DFT results

Task: estimate the r2SCAN, from the Fermi surface result for Sn5Nb3Cs2Br in R-3m.
Answer: mean plasma frequency 3.25 eV

Q: What does r2SCAN+rVV10 give for BiBaO2I in I4mm?
A: The density is 6.97 g/cm³, the energy above competing phases is 99 meV/atom and the cohesive energy is 4.35 eV/atom.

Task: estimate the r2SCAN result for GaCa2Si3 in P3m1.
Answer: formation energy -0.44 eV/atom

Task: estimate the HSE06 result for Cs2Te3 in Immm.
Answer: computed least direct gap 1.34 eV

Q: What does r2SCAN with independent particles and HSE06's gap, at long wavelengths give for TaNbO5 in I4/mmm?
A: The long-wave birefringence by independent particles is 0.004 and the long-wave refractive index by independent particles is 2.10.

Q: What does r2SCAN give for sodium hexafluorohafnate in C2/c (remark: without LO-TO splitting)?
A: The highest zone-center phonon is 563 cm-1.

Task: estimate the TASK result for YRb2F5 in Cmcm.
Answer: computed excess of the least direct gap over the band gap in TASK 0.05 eV

Task: estimate the HSE06 result for HfLiON in Pmmn.
Answer: computed least direct gap 3.07 eV